Within r²SCAN, 4H-AlN (P63mc) is found to have a percent change of axes for 1 percent of volume (a) of 0.33 and a percent change of axes for 1 percent of volume (c) of 0.34.